DFT results

- layer of O atoms on the Al-terminated (110) facet of D0₂₃-type ZrAl3, surface cell area 1.47 nm²: RPBE//rev-vdW-DF2 (remark: not checked against measurements) ΔEf per adsorbate at 0.7 nm^-2 vs. O2(g), mean -3.78 eV
- HCOO on Ir(100), surface cell area 1.19 nm²: r2SCAN+rVV10//rev-vdW-DF2 Ē_f per adsorbate (θ = 0.8 nm⁻², zero of energy: H2O(g), CH4(g), H2(g)) 1.04 eV, Ē_f per adsorbate (θ = 2.5 nm⁻², zero of energy: H2O(g), CH4(g), H2(g)) 1.02 eV, Ē_f per adsorbate (θ = 3.4 nm⁻², zero of energy: H2O(g), CH4(g), H2(g)) 0.99 eV, Ē_f per adsorbate (θ = 5.0 nm⁻², zero of energy: H2O(g), CH4(g), H2(g)) 1.00 eV, Ē_f per adsorbate (θ = 6.7 nm⁻², zero of energy: H2O(g), CH4(g), H2(g)) 0.99 eV, Ē_f per adsorbate (θ = 7.6 nm⁻², zero of energy: H2O(g), CH4(g), H2(g)) 1.23 eV